Calculated properties

Task: estimate the r²SCAN result for HfMgZn6 (space group Amm2, no. 38).
Answer: bulk modulus B0 93 GPa

Task: estimate the r²SCAN result for LaSn2Zn (space group P4/nmm, no. 129).
Answer: bulk modulus B0 59 GPa

Q: What does r²SCAN give for C5Ni3Y4 (space group C2/m, no. 12)?
A: The bulk modulus B0 is 118 GPa.

Task: estimate the r²SCAN result for AuNiZn (space group Cm, no. 8).
Answer: bulk modulus B0 158 GPa